{"compound": "TiAl3", "space_group": "No. 139", "system": "unsupported 2.88-nm-thick nanosheet with (101) faces, made, D0_22, 33-layer slab, both surfaces Al-terminated, cleavage plane 0.87 Å above the next Al plane, T = 300 K, transport along [010], atomic-sphere projection", "method": "DFT-r2SCAN", "layer-resolved ballistic conductance fraction (layer 13 from the top, Al plane) [%]": 0.6, "layer-resolved ballistic conductance fraction (layer 14 from the top, Al plane) [%]": 0.6, "layer-resolved ballistic conductance fraction (layer 15 from the top, Ti plane) [%]": 10.6, "layer-resolved ballistic conductance fraction (layer 16 from the top, Al plane) [%]": 0.6, "layer-resolved ballistic conductance fraction (layer 17 from the top, Al plane) [%]": 0.6}
{"compound": "OsSi", "space_group": "No. 221", "system": "unsupported 2.97-nm-thick nanosheet with (111) faces, made, thickness 35 atomic layers, two Si-terminated surfaces, T = 300 K, I ∥ [10-1], resolved by atomic-sphere weights", "method": "DFT-r2SCAN", "layer-resolved ballistic conductance fraction (layer 1 from the top, Si plane) [%]": 1.5, "layer-resolved ballistic conductance fraction (layer 2 from the top, Os plane) [%]": 8.1, "layer-resolved ballistic conductance fraction (layer 3 from the top, Si plane) [%]": 1.4, "layer-resolved ballistic conductance fraction (layer 4 from the top, Os plane) [%]": 5.0, "layer-resolved ballistic conductance fraction (layer 5 from the top, Si plane) [%]": 1.1, "layer-resolved ballistic conductance fraction (layer 6 from the top, Os plane) [%]": 4.2}
{"compound": "TaSi2", "space_group": "P6222", "system": "free-standing 1.09 nm thick (0001) film, 5 atomic layers, 300 K, current along [11-20], by projection on atomic spheres", "method": "DFT-r2SCAN", "ballistic conductance projected onto layer 1 from the top (Ta + Si), normalized to the total [%]": 32.1, "ballistic conductance projected onto layer 2 from the top (Ta + Si), normalized to the total [%]": 15.4, "ballistic conductance projected onto layer 3 from the top (Ta + Si), normalized to the total [%]": 11.0, "ballistic conductance projected onto layer 4 from the top (Ta + Si), normalized to the total [%]": 12.2, "ballistic conductance projected onto layer 5 from the top (Ta + Si), normalized to the total [%]": 29.4}
{"compound": "Ag", "space_group": "No. 225", "system": "unsupported 0.71-nm-thick nanosheet with (111) faces, made, 3 layers of atoms, upper face decorated with ordered fluorine adatoms (6.9 nm⁻²), J ∥ [10-1], T = 300 K, decomposed by projected weight in spheres around the atoms", "method": "DFT-r2SCAN", "relative contribution of adsorbed fluorine to the ballistic conductance [%]": 5.3, "fraction of the ballistic conductance carried by layer 1 from the top [%]": 25.7, "fraction of the ballistic conductance carried by layer 2 from the top [%]": 34.2, "fraction of the ballistic conductance carried by layer 3 from the top [%]": 34.8}
{"compound": "TiN", "space_group": "No. 225", "system": "unsupported 1.06-nm-thick nanosheet with (100) faces, made, 5 layers of atoms, upper face decorated with ordered oxygen adatoms (5.6 nm⁻²), J ∥ [011], T = 300 K, decomposed by projected weight in spheres around the atoms", "method": "DFT-r2SCAN", "remark": "partly reconstructed from the ideal cut", "relative contribution of adsorbed oxygen to the ballistic conductance [%]": 0.1, "ballistic conductance projected onto layer 1 from the top (Ti + N), normalized to the total [%]": 10.1, "ballistic conductance projected onto layer 2 from the top (Ti + N), normalized to the total [%]": 18.1, "ballistic conductance projected onto layer 3 from the top (Ti + N), normalized to the total [%]": 21.3, "ballistic conductance projected onto layer 4 from the top (Ti + N), normalized to the total [%]": 26.8, "ballistic conductance projected onto layer 5 from the top (Ti + N), normalized to the total [%]": 23.6}
{"compound": "MoP", "space_group": "P-6m2", "system": "free-standing 1.12 nm thick (10-10) film, 8 atomic layers, unlike faces with the top one P-terminated, with 9.7 O atoms/nm² adsorbed in an ordered layer on the top face, 300 K, current along [0001], by projection on atomic spheres", "method": "DFT-r2SCAN", "layer-resolved ballistic conductance fraction (layer 6 from the top, Mo plane) [%]": 13.2, "layer-resolved ballistic conductance fraction (layer 7 from the top, P plane) [%]": 2.0, "layer-resolved ballistic conductance fraction (layer 8 from the top, Mo plane) [%]": 35.6}
{"compound": "Pd2Si", "space_group": "No. 189", "system": "free-standing wire, 0.96 nm across and running along [2-1-10],, 33-atom Pd22Si11 repeat unit, axial transport at 300 K, atomic-sphere projection", "method": "DFT-r2SCAN", "remark": "partly reconstructed from the ideal cut", "ballistic conductance projected onto the under-coordinated atoms, normalised to the total [%]": 78.0}
{"compound": "TiSi", "space_group": "No. 62", "system": "free-standing wire, 1.06 nm across and running along [001],, 30-atom Ti15Si15 repeat unit, axial transport at 300 K, atomic-sphere projection", "method": "DFT-r2SCAN", "remark": "magnetic here, unlike the bulk, perhaps spuriously; another spin state competes", "ballistic conductance projected onto the under-coordinated atoms, normalised to the total [%]": 81.0}
{"compound": "Ni", "space_group": "No. 225", "system": "free-standing wire, 0.61 nm across and running along [110],, resolved by projection on spheres around the atoms, axial current, 300 K, 7 atoms in the 1D unit cell", "method": "DFT-PBEsol", "ballistic conductance projected onto the under-coordinated atoms, normalised to the total [%]": 88.0}
{"compound": "NiSi", "space_group": "Pnma", "system": "free-standing 1.11 nm thick (001) film, 16 atomic layers, both faces Si-terminated and cut 0.59 Å above the next Ni layer, with 5.9 F atoms/nm² adsorbed in an ordered layer on the top face, 300 K, current along [010], by projection on atomic spheres", "method": "DFT-r2SCAN", "relative contribution of adsorbed fluorine to the ballistic conductance [%]": 0.8, "layer-resolved ballistic conductance fraction (layer 1 from the top, Si plane) [%]": 2.4, "layer-resolved ballistic conductance fraction (layer 2 from the top, Ni plane) [%]": 11.5, "layer-resolved ballistic conductance fraction (layer 3 from the top, Ni plane) [%]": 8.0, "layer-resolved ballistic conductance fraction (layer 4 from the top, Si plane) [%]": 2.2, "layer-resolved ballistic conductance fraction (layer 5 from the top, Si plane) [%]": 2.3}
{"compound": "Al2Au", "space_group": "No. 225", "system": "unsupported 2.97-nm-thick nanosheet with (110) faces, made, decomposed using atomic-sphere projections, conduction along [1-10] at 300 K, film of 14 atomic planes", "method": "DFT-r2SCAN", "ballistic conductance projected onto layer 7 from the top (Al + Au), normalized to the total [%]": 6.8}